Computed values

| Formula | Symmetry | Theory | Elastic shear modulus [GPa] | Modulus of elasticity [GPa] |
|---|---|---|---|---|
| Nb2TeSe3I4 | P-1 | r²SCAN+rVV10 | 12 | 32 |
| lithium zirconium nitride (Li2Zr3N4) | P63mc | r²SCAN | 109 | 257 |
| MgNiPt4Zn4 intermetallic | P21/m | r²SCAN | 68 | 180 |
| Sc2V2C3 | C2/m | r²SCAN | 100 | 250 |
| SnTi36Si17N18 | P-6m2 | r²SCAN | 119 | 295 |
| potassium tantalum selenide (K4Ta2Se9) | P-1 | r²SCAN | 7 | 17 |
| Cd2O2H2ClF | Pmc21 | r²SCAN+rVV10 | 14 | 38 |
| mercury cadmium zinc sulfide (Hg2CdZnS4) | I-42m | r²SCAN | 19 | 52 |
| cobalt nickel silicide (CoNiSi2) | Pmn21 | r²SCAN | 92 | 238 |
| Cu2RuO5 | I4mm | r²SCAN+U+rVV10 | 25 | 62 |
| strontium scandium carbide (SrScC3) | C2/m | r²SCAN+rVV10 | 35 | 89 |
| iron(III) tantalate | P2/c | r²SCAN+U | 89 | 235 |
| Hg3Te2Se | Imm2 | r²SCAN+rVV10 | 13 | 36 |
| LaPdIn intermetallic | P-62m | r²SCAN | 24 | 65 |
| CaY4Cu4Zn | P4/m | r²SCAN | 31 | 81 |
| NiIr7 intermetallic | Fm-3m | r²SCAN | 209 | 524 |